Cr$_{3}$Te (Fm$\bar{3}$m) by PW91 (remark: doubtful) => theoretical energy gap 0.0 eV
KAlRu$_{2}$O$_{6}$ (Imm2) by r²SCAN+rVV10 => theoretical energy gap 0.0 eV
CuGaAsBr (I2$_{1}$2$_{1}$2$_{1}$), -2.25% uniaxial strain along [100], other dimensions held by GLLB-SC => theoretical energy gap 0.8 eV
cristobalite-type BPO$_{4}$ by HSE06@PBE => theoretical energy gap 9.4 eV